Simulation summary

1. α-iron disilicide: r²SCAN formation energy from the elements -0.2 eV per atom [expt.: formation enthalpy = -77.8 kJ/mol, or -0.269 eV/atom (tetragonal)]
2. Y7MnAl24O48 (P1): r²SCAN formation energy from the elements -3.4 eV per atom
3. AgTa2Te4 (Pm): r²SCAN formation energy from the elements -0.3 eV per atom
4. Mo2Ga2C (P-3m1): r²SCAN formation energy from the elements 0.0 eV per atom
5. Li3SbS4 (Pmn21): r²SCAN formation energy from the elements -1.0 eV per atom
6. NaGdGeO4 (Pnma): r2SCAN+rVV10 formation energy from the elements -2.7 eV per atom
7. La2AuSb4 (P-4m2): r2SCAN+rVV10 formation energy from the elements -0.9 eV per atom
8. Sc3Zr2In3 (P63/mcm): r²SCAN formation energy from the elements -0.4 eV per atom
9. Hf5Ge3 (P63/mcm), no spin: r²SCAN formation energy from the elements -0.7 eV per atom
10. Co32CuB31 (Pm), no spin: r²SCAN formation energy from the elements -0.2 eV per atom
11. MgGaF5 (C2221): r²SCAN formation energy from the elements -3.3 eV per atom
12. Hg4CdTe4Se (I-4): r2SCAN+rVV10 formation energy from the elements -0.2 eV per atom